Computed values

compound, symmetry, system, functional, remark, result
gallium vacancy near the heterointerface of pseudomorphic Al0.25Ga0.75N grown on GaN(0001), -, "1.0 Å into the Al0.25Ga0.75N from interface 2, the N face, (000-1), of GaN against Al0.25Ga0.75N, at a site bonded to 4 N, Fermi level at the VBM of GaN, against α-Ga", HSE06, one site in one model; a broken-symmetry spin state; a hybrid's energy for a metal is a doubtful reference; not checked against measurements, E_form(q = +1) 7.20 eV
carbon interstitial close to the amorphous HfO2/amorphous InGaZn4O7 interface, -, "0.4 Å into the amorphous HfO2 from interface 2, bonded to 3 O at charge +4, bonded to 2 O + 1 Zn at charge +2, Fermi level at the VBM of amorphous InGaZn4O7, against graphite", HISS, one site in one model; not converged with the cell's size; its depth differs with its charge; not checked against measurements, E_form(q = +4) -11.45 eV
a-In2O3:O_i, -, "site hosting a peroxide (O–O) dimer at q = 0, O neighbours In at 2.16, 2.22 Å and O neighbours In at 2.11, 2.33, 2.53 Å, n-type limit with EF at the CBM, O chemical potential from ½O2", HISS, "a learned potential made the glass; not checked against measurements, and a related check on crystals missed; one site in one model", "E_form, charge state -2 -1.55 eV"
oxygen vacancy in amorphous Ga–Sn–Zn–O (Ga:Sn:Zn = 1:2:4), -, "average over sites, Fermi energy at the conduction band bottom, with respect to ½O2", HISS, a learned potential made the glass; not checked against measurements, "E_form, charge state +2 4.33 eV"
oxygen interstitial close to the amorphous HfO2/amorphous InGaZnO4 interface, -, "3.2 Å into the amorphous HfO2 from interface 2, bonded to 1 Hf + 1 O at charge +2, bonded to 1 Ga + 2 In + 1 Zn at charge -2, Fermi level at the VBM of amorphous InGaZnO4, against O2 molecules", HSE06, one site in one model; the defect moves or rebonds away from this site; not converged with the cell's size; its depth differs with its charge; not checked against measurements, E_form(q = -2) 4.37 eV
interstitial H close to the interface of HfO2 on the In-terminated (001) surface of InAs, -, "1.8 Å into the InAs from interface 1, the upper cation-terminated (001) face of InAs against HfO2, bonded to 1 O at charge +1, bonded to 1 In at charge -1, Fermi level at the VBM of InAs, against H2 molecules", r2SCAN, one site in one model; its depth differs with its charge; not checked against measurements, E_form(q = +1) -0.50 eV
cyclo[CCH2CHCHCHCHCH2CH] adsorbed on the mixed Al/Cu termination of θ-CuAl2(101), -, -, optB88-vdW//rev-vdW-DF2, the same calculation in rev-vdW-DF2 missed its lab check; the surface itself rearranges, formation energy w.r.t. CH4(g) + H2(g) 8.50 eV
Al/Ru-terminated RuAl(110) surface with adsorbed Al(CH3CH(CH2)CH3)3Cl, -, -, RPBE//rev-vdW-DF2, the same calculation in rev-vdW-DF2 missed its lab check, "E_f (vs. Al(s), CH4(g), HCl(g), H2(g)) 9.09 eV"
SiH2OC(CF3)(CHC(CF3)(O))(ads) on Ir(100), -, -, RPBE//rev-vdW-DF2, the same calculation in rev-vdW-DF2 missed its lab check, "ΔEf (references: H2O(g), CH4(g), SiH4(g), HF(g), H2(g)) 10.20 eV"
Pt(PF3)2 adsorbed on Si-terminated PtSi(011) (axes b < a < c) precovered with 10.1 Si per nm², -, cell cross-section 1.58 nm^2, optB88-vdW//rev-vdW-DF2, the same calculation in rev-vdW-DF2 missed its lab check on clean surfaces, "E_f (vs. Pt(s), HF(g), PH3(g), H2(g)) -5.83 eV; ΔΔE_ads vs. clean surface (positive = weaker binding) -0.29 eV"
"CH3CHCH/CoSi2(111) (Si-terminated, Si precoverage 16.1 nm⁻²)", -, cell cross-section 1.12 nm^2, r2SCAN+rVV10//rev-vdW-DF2, the same calculation in rev-vdW-DF2 missed its lab check on clean surfaces, formation energy w.r.t. CH4(g) + H2(g) 2.53 eV; ΔΔE_ads vs. clean surface (positive = weaker binding) 0.23 eV
Ti(CH3CH(CH3)O)3 adsorbed on Si/Ti-terminated C54-TiSi2(131) (axes a < b < c), -, -, r2SCAN+rVV10//rev-vdW-DF2, the same calculation in rev-vdW-DF2 missed its lab check, "E_f (vs. Ti(s), CH4(g), H2O(g), H2(g)) -0.71 eV"
interstitial O near the interface of amorphous HfO2 on amorphous In2O3, -, "1.7 Å into the amorphous HfO2 from interface 2, bonded to 2 In + 1 O at charge +2, bonded to 2 Hf + 1 In at charge -2, Fermi level at the VBM of amorphous In2O3, against O2 molecules", HSE06, one site in one model; the defect moves or rebonds away from this site; not converged with the cell's size; not checked against measurements, E_form(q = -1) 3.07 eV
SiH3SiH2 on Ni-terminated δ-Ni2Si(100) (b < a < c setting) with 5.7 CO nm⁻² preadsorbed, -, cell cross-section 1.05 nm^2, RPBE//rev-vdW-DF2, "the same calculation in rev-vdW-DF2 missed its lab check on clean surfaces; the layer rearranges into a higher form than its reference, and a lower one may exist", formation energy w.r.t. SiH4(g) + H2(g) -0.27 eV
orthorhombic Si1 Ti1, Pnma, neutral V_Ti center, PBEsol on r2SCAN geometries, not checked against measurements, formation energy relative to bulk Ti 3.44 eV
Ta(CH3)3(NH2)Cl2 adsorbed on N-terminated ε-TaN(10-11), -, -, RPBE//rev-vdW-DF2, "the same calculation in rev-vdW-DF2 missed its lab check; a bond is so stretched that an adsorbate may be little more than its pieces; a pose with a barely broken bond is lower; some starts fell apart, so it may be short-lived", "E_form (ref. Ta(s), CH4(g), HCl(g), NH3(g), H2(g)) -0.15 eV"